Simulation summary

Compound	Space group	Theory	Result	experimental value
CaMg2F6	P42/mnm	r2SCAN, of the electrons alone, at long wavelengths	birefringence Δn 0.020; n 1.413	CaMg2F6 (phase not stated): refractive index = 1.411 (at 589 nm, greatest principal value)
Pd3CdH	Pm-3m	r2SCAN	net magnetic moment μ 0.00 Bohr magnetons per atom	-
Sr2CdP2	Cmc21	HSE06	net magnetic moment μ 0.00 Bohr magnetons per atom	-
Fe13Pt3	Pm-3m	r2SCAN, with independent particles	Im(ñ) of the film at 248 nm 2.16; refractive index n of the film at 248 nm 1.37	-
Ag₂InAlSe₂S₂	C2, #5	r2SCAN's bands fitted to HSE06's (with spin-orbit coupling)	E_g used (HSE06+SOC) 1.93 eV	-
ordered GaSe₀.₅S₀.₅	P3̄m1, #164	r2SCAN+rVV10	B_0 34 GPa	-
Mg2PbSiP4	I-4	AMSET without the carriers' screening of phonons (r2SCAN's bands fitted to HSE06's, with spin-orbit coupling)	AMSET electron drift mobility at T = 900 K 34 cm²/Vs; AMSET-calculated power factor (PF) at 900 K, maximised over electron concentration 9.9 μW/(cm K²); Seebeck coefficient calculated with AMSET at 900 K and an electron concentration of 10¹⁹ cm⁻³ -334 μV K⁻¹; peak n-type ZT at 900 K with an assumed lattice thermal conductivity 0.59; AMSET-calculated n-type mobility at 900 K along the axis with the second-highest mobility 30 cm²/Vs; electron POP scattering rate at 900 K (undoped crystal) 99.6 per ps	-
Ca4OF6	P42/nmc	DD-RSH-CAM	calculated DD-RSH-CAM direct–fundamental gap difference E_g,dir − E_g 0.00 eV	-